DFT results

Compound; Symmetry; System; Theory; Result
MnSnTeO₆; No. 163; at T = 300 K; r2SCAN+U; "a-axis lattice thermal conductivity 9.3 W/m·K; κL along b 9.3 W/m·K; κph ∥ c 4.8 W/m·K"
K₂LiAlH₆; No. 166; free carriers (electrons); r2SCAN with spin–orbit coupling; "absolute Seebeck coefficient S(T = 300 K) at doping level N = 1e+18 cm⁻³ -392 μV K⁻¹; absolute Seebeck coefficient S(T = 300 K) at doping level N = 1e+19 cm⁻³ -203 μV K⁻¹; absolute Seebeck coefficient S(T = 300 K) at doping level N = 1e+20 cm⁻³ -64 μV K⁻¹"
Cu2MgGeTe4; I-42m; -; r2SCAN+rVV10 and r2SCAN; "maximum e33 over all directions 0.03 C m⁻²; maximum d33 over all directions 0.5 pC/N; largest shear piezoelectric strain coefficient 1.6 pC/N; magnitude of the hydrostatic piezoelectric coefficient dh 0.0 pC/N; maximum longitudinal piezoelectric voltage coefficient g33* 3.9 mV m/N; max. thickness-mode k² 0.0 %"
PbTeO3; P41; electrons; HSE06 with spin–orbit coupling; "absolute Seebeck coefficient S(T = 300 K) at doping level N = 1e+18 cm⁻³ -558 μV K⁻¹; absolute Seebeck coefficient S(T = 300 K) at doping level N = 1e+19 cm⁻³ -363 μV K⁻¹; absolute Seebeck coefficient S(T = 300 K) at doping level N = 1e+20 cm⁻³ -190 μV K⁻¹; absolute Seebeck coefficient S(T = 300 K) at doping level N = 1e+21 cm⁻³ -61 μV K⁻¹"